Computed values

Calculations on the complex formed by a N vacancy and C incorporated on the N sublattice (V(N)–C(N)) in zincblende BN (in the lowest form on its migration path) with HSE06 (remark: not checked against measurements) yield a lowest principal elastic dipole moment at charge 0 (positive sign: defect expands the lattice) of 0.1 eV, a second-largest principal component of the elastic dipole tensor for charge state 0 (positive if the defect expands the lattice) of 1.3 eV and an elastic dipole tensor, max. principal value (q = 0, > 0 for expansion) of 4.6 eV.
Calculations on the complex formed by a H interstitial defect and Sc incorporated on the Al sublattice (H(i)–Sc(Al)) in wurtzite AlN (No. 186) (in its lowest form at each charge) with HSE06 (remark: not checked against measurements) yield a lowest of the three principal elastic dipole components, charge +1, Fermi level pinned to the VBM (positive = lattice dilation) of 9.0 eV, an intermediate principal value of the elastic dipole tensor (positive = expansive) for charge state +1, Fermi level at the VBM of 10.4 eV and a maximum principal elastic dipole, charge +1, E_F − E_VBM = 0 (positive for expansion) of 14.8 eV.
Calculations on the complex formed by Mo incorporated on the In sublattice and Ga incorporated on the In sublattice (Mo(In)–Ga(In)) in bixbyite In2O3 (No. 206) (in its lowest form at each charge) with DD-r2SCAN (remark: not checked against measurements) yield a lowest of the three principal elastic dipole components, charge +3, Fermi level pinned to the VBM (positive = lattice dilation) of -10.5 eV, an intermediate principal value of the elastic dipole tensor (positive = expansive) for charge state +3, Fermi level at the VBM of -7.0 eV and a maximum principal elastic dipole, charge +3, E_F − E_VBM = 0 (positive for expansion) of -3.9 eV.
Calculations on the complex formed by Hf incorporated on the Si sublattice and Hf incorporated on the Si sublattice (Hf(Si)–Hf(Si)) in β-Si3N4 (in its lowest form at each charge) with HSE06 (remark: the supercell may bias an open shell's anisotropy; not checked against measurements) yield a lowest of the three principal elastic dipole components, charge -1, Fermi level pinned to the VBM (positive = lattice dilation) of 28.5 eV, an intermediate principal value of the elastic dipole tensor (positive = expansive) for charge state -1, Fermi level at the VBM of 39.4 eV and a maximum principal elastic dipole, charge -1, E_F − E_VBM = 0 (positive for expansion) of 54.7 eV.
With HSEsol, we obtain for the complex formed by As on the B site and As on the B site (As(B)–As(B)) in c-BAs (in its lowest form at each charge) (remark: the spin is unsure; the pair may not be bound; not checked against measurements) a lowest of the three principal elastic dipole components, charge +2, Fermi level pinned to the VBM (positive = lattice dilation) of 27.6 eV, an intermediate principal value of the elastic dipole tensor (positive = expansive) for charge state +2, Fermi level at the VBM of 30.4 eV and a maximum principal elastic dipole, charge +2, E_F − E_VBM = 0 (positive for expansion) of 37.3 eV.
Calculations on the complex formed by Si incorporated on the As sublattice and Si incorporated on the As sublattice (Si(As)–Si(As)) in zincblende GaAs (No. 216) (in its lowest form at each charge) with r2SCAN yield a lowest of the three principal elastic dipole components, charge -1, Fermi level pinned to the VBM (positive = lattice dilation) of -5.2 eV, an intermediate principal value of the elastic dipole tensor (positive = expansive) for charge state -1, Fermi level at the VBM of 0.7 eV and a maximum principal elastic dipole, charge -1, E_F − E_VBM = 0 (positive for expansion) of 1.6 eV.
With DD-r2SCAN, we obtain for S on O's site next to a vacancy of O in α-quartz GeO2 (P3121) (in the lowest form on its migration path) (remark: a rival form or path lies close; depends on the cell's size; not checked against measurements) a lowest of the three principal elastic dipole components, charge +2, Fermi level pinned to the VBM (positive = lattice dilation) of -10.6 eV, an intermediate principal value of the elastic dipole tensor (positive = expansive) for charge state +2, Fermi level at the VBM of 2.6 eV and a maximum principal elastic dipole, charge +2, E_F − E_VBM = 0 (positive for expansion) of 6.9 eV.
Calculations on Au incorporated on the Sn sublattice (Au(Sn)) in tetragonal rutile SnO2 (in its lowest form at each charge) with r2SCAN (remark: the supercell may bias an open shell's anisotropy; not checked against measurements) yield a lowest principal elastic dipole moment at charge 0 (positive sign: defect expands the lattice) of -3.6 eV, a second-largest principal component of the elastic dipole tensor for charge state 0 (positive if the defect expands the lattice) of -0.5 eV and an elastic dipole tensor, max. principal value (q = 0, > 0 for expansion) of 6.5 eV.
With r2SCAN, we obtain for C on O's site next to Ca on Hf's site in monoclinic HfO2 (P21/c) (in its lowest form at each charge) (remark: the pair may not be bound; the supercell may bias an open shell's anisotropy; not checked against measurements) a lowest of the three principal elastic dipole components, charge -3, Fermi level pinned to the VBM (positive = lattice dilation) of 14.7 eV, an intermediate principal value of the elastic dipole tensor (positive = expansive) for charge state -3, Fermi level at the VBM of 20.3 eV and a maximum principal elastic dipole, charge -3, E_F − E_VBM = 0 (positive for expansion) of 29.3 eV.
Calculations on a Pt interstitial defect (Pt(i)) in 3C-SiC (in the lowest form on its migration path) with r2SCAN (remark: a rival form or path lies close; not checked against measurements) yield a lowest of the three principal elastic dipole components, charge +2, Fermi level pinned to the VBM (positive = lattice dilation) of 26.9 eV, an intermediate principal value of the elastic dipole tensor (positive = expansive) for charge state +2, Fermi level at the VBM of 27.9 eV and a maximum principal elastic dipole, charge +2, E_F − E_VBM = 0 (positive for expansion) of 47.1 eV.
With DD-r2SCAN, we obtain for the complex formed by Y incorporated on the Zr sublattice and P incorporated on the Si sublattice (Y(Zr)–P(Si)) in zircon-type ZrSiO4 (in its lowest form at each charge) (remark: not checked against measurements) a lowest principal elastic dipole moment at charge 0 (positive sign: defect expands the lattice) of 5.2 eV, a second-largest principal component of the elastic dipole tensor for charge state 0 (positive if the defect expands the lattice) of 10.2 eV and an elastic dipole tensor, max. principal value (q = 0, > 0 for expansion) of 10.2 eV.
Calculations on Ta incorporated on the Ga sublattice (Ta(Ga)) in zincblende GaP (in its lowest form at each charge) with HSE06 (remark: not checked against measurements) yield a lowest of the three principal elastic dipole components, charge +1, Fermi level pinned to the VBM (positive = lattice dilation) of 3.9 eV, an intermediate principal value of the elastic dipole tensor (positive = expansive) for charge state +1, Fermi level at the VBM of 3.9 eV and a maximum principal elastic dipole, charge +1, E_F − E_VBM = 0 (positive for expansion) of 6.0 eV.